LaYO3 (space group P3m1), (11-20) surface, 3.8 Å film
functional: HSE06@PBE
computed smallest direct gap: 4.580 eV

Pt2VSe6 (space group #12)
functional: PBE+D3(BJ)
lattice constant a: 19.06 Å
lattice constant b: 3.658 Å
lattice constant c: 5.164 Å
density: 8.440 g/cm³
mean distance to the nearest neighbour: 2.516 Å
β of the conventional cell: 90.30 °

Al6PSb4As (space group #6)
functional: GGA-PBEsol
mean electron mass: 0.16 m_e

RhZr2 (space group #140), neutral missing Rh atom, Rh-rich environment, 24 atoms per supercell
functional: GGA-PBEsol
defect formation energy: 2.9 eV